Calculated properties

[rev-vdW-DF2] Ir(hfac)(CO)2/Ir(100), hfac: hexafluoroacetylacetonate: ΔE_ZPE,ads = -0.09 eV, net adsorbate charge (Bader partitioning of the electron density) = -0.61 e, work function change upon adsorption at one adsorbate per 1.86 nm² = 0.16 eV, highest-frequency harmonic mode of the adsorbate = 3003 cm^-1
[rev-vdW-DF2] adsorbed CHCNH2 on θ-CuAl2(101) with mixed Al/Cu termination: ΔE_ZPE,ads = 0.09 eV, net adsorbate charge (Bader partitioning of the electron density) = -1.32 e, work function change upon adsorption at one adsorbate per 1.41 nm² = -0.43 eV, highest-frequency harmonic mode of the adsorbate = 3528 cm^-1
[rev-vdW-DF2] Al(CH3CH(CH2)CH3)2Cp adsorbed on Al-terminated Ni2Al3(10-11) (remark: an adsorbate's ring lies on the surface, and has nearly left its metal): ΔE_ZPE,ads = -0.08 eV, net adsorbate charge (Bader partitioning of the electron density) = -1.90 e, work function change upon adsorption at one adsorbate per 1.93 nm² = -0.13 eV, highest-frequency harmonic mode of the adsorbate = 3095 cm^-1
[rev-vdW-DF2] SiH3F adsorbed on the NiSi (010) facet terminated by nickel and silicon (b axis shortest, c axis longest): ΔE_ZPE,ads = 0 eV, net adsorbate charge (Bader partitioning of the electron density) = -0.09 e, work function change upon adsorption at one adsorbate per 1.16 nm² = 0.08 eV, highest-frequency harmonic mode of the adsorbate = 2172 cm^-1
[rev-vdW-DF2] AlClF2 adspecies on the Al termination of NiAl(100): ΔE_ZPE,ads = 0.01 eV, net adsorbate charge (Bader partitioning of the electron density) = -1.23 e, work function change upon adsorption at one adsorbate per 1.0 nm² = 0.73 eV, highest-frequency harmonic mode of the adsorbate = 535 cm^-1
[rev-vdW-DF2] cyclo[C(CHCHO)CHCHCHCH] adsorbed on Rh(100): ΔE_ZPE,ads = -0.01 eV, net adsorbate charge (Bader partitioning of the electron density) = -0.57 e, work function change upon adsorption at one adsorbate per 1.16 nm² = -0.73 eV, highest-frequency harmonic mode of the adsorbate = 3103 cm^-1
[rev-vdW-DF2] H2O adsorbed on the Si/Ti-terminated Ti5Si3(0001) surface (remark: the program warned about an electronic state): ΔE_ZPE,ads = 0.08 eV, net adsorbate charge (Bader partitioning of the electron density) = 0.00 e, work function change upon adsorption at one adsorbate per 1.44 nm² = -0.42 eV, highest-frequency harmonic mode of the adsorbate = 3665 cm^-1
[rev-vdW-DF2] Rh(acac)3 adsorbed on Al/Rh-terminated RhAl(110), acac: acetylacetonate: ΔE_ZPE,ads = -0.06 eV, net adsorbate charge (Bader partitioning of the electron density) = -1.53 e, work function change upon adsorption at one adsorbate per 1.77 nm² = -1.29 eV
[rev-vdW-DF2] Cu(P(CH3)3)Cp adsorbed on Al/Cu-terminated η2-CuAl(001) (axes b < c < a): ΔE_ZPE,ads = 0 eV, net adsorbate charge (Bader partitioning of the electron density) = -0.71 e, work function change upon adsorption at one adsorbate per 1.48 nm² = -0.70 eV, highest-frequency harmonic mode of the adsorbate = 3143 cm^-1
[rev-vdW-DF2] AlH2I on the Al-terminated (110) surface of D0₂₃ ZrAl3: ΔE_ZPE,ads = 0.05 eV, net adsorbate charge (Bader partitioning of the electron density) = -1.19 e, work function change upon adsorption at one adsorbate per 1.47 nm² = 0.28 eV, highest-frequency harmonic mode of the adsorbate = 1252 cm^-1
[rev-vdW-DF2] SiFI3 surface species on C54-TiSi2(131) with Si and Ti in the outermost layer (axis lengths a < b < c) (remark: an adsorbate has partly split; close to its periodic image, so may depend on the cell's size; some starts fell apart, so it may be short-lived): ΔE_ZPE,ads = -0.02 eV, net adsorbate charge (Bader partitioning of the electron density) = -0.91 e, work function change upon adsorption at one adsorbate per 1.11 nm² = 0.60 eV, highest-frequency harmonic mode of the adsorbate = 481 cm^-1